With r²SCAN+rVV10, we obtain for a neutral Zn atom on Al's site in pristine AlN(11-20) (computational cell spanning 1.07 nm^2) (remark: charges from the smooth valence density) a Bader charge of the Zn atom (in the top atomic layer) of 1.08 e, a Bader charge of the Zn atom (in the second atomic layer) of 1.09 e, a Bader charge of the Zn atom (in the third atomic layer) of 1.08 e, a Bader charge of the Zn atom (in the fourth atomic layer) of 1.08 e and a Bader charge of the Zn atom (in the fifth atomic layer) of 1.09 e.

With r²SCAN, we obtain for a Zn interstitial in luzonite AlGa3As4 (alloy with an ordered atomic arrangement) (remark: the guest may have taken a host atom's site) a Q_Bader(Zn), q = 0 of 0.53 e.